Calculated properties

hydroxylated m-HfO2(-111) (2.3 terminal OH/nm², 2.3 bridging OH/nm²), reaction MoO2Cl2 → MoO2Cl* + Cl* at a full inhibitor layer of (dimethylamino)trimethylsilane (bound by SiMe3(NMe2) + H* → SiC3H9* + C2H7N; 3.1 per nm²), 1.31 nm² slab cell, gas phase at 10 Pa by transition-state theory on HSE06-D3(BJ)//r2SCAN+rVV10 (remark: not checked against measurements; from a constrained structure, not a true saddle; in the adsorbed product the ligand only bridges to the surface; the product can fall back, so it assumes a further step that takes 1 s; the top may be a constrained point on the way into the layer; the top of the way in, as none of the reaction's own was located; with estimated vibrations) → log10 of the net rate per site in s⁻¹, ignoring competing reactions (250 °C) -7.9, log10 of the net rate per site in s⁻¹, ignoring competing reactions (400 °C) -9.1, log10 of the net rate per site in s⁻¹, ignoring competing reactions (550 °C) -9.8